Calculated properties

Calculations on Ga substituting for Si (site 4 of 4) in SnSi4C3Ge2 in Cm (1 in 12) with GGA-PBEsol yield a lattice parameter a of 5.945 Å, a b lattice parameter of 3.433 Å, a c-axis lattice parameter of 14.99 Å and a change in average atomic volume of -0.013 %.

Calculations on a (11-20)-oriented film of Rh (around 8 Å in thickness) with GGA-PBE yield a lattice parameter a of 4.386 Å, a b lattice parameter of 4.724 Å, an average distance from each atom to its closest neighbor of 2.592 Å and a thickness between the outermost atoms of 6.527 Å.